Calculations on CsTa3O6(SeO3)2 in P-3m1 with vdW-DF-cx yield a calculated band-gap energy of 2.62 eV.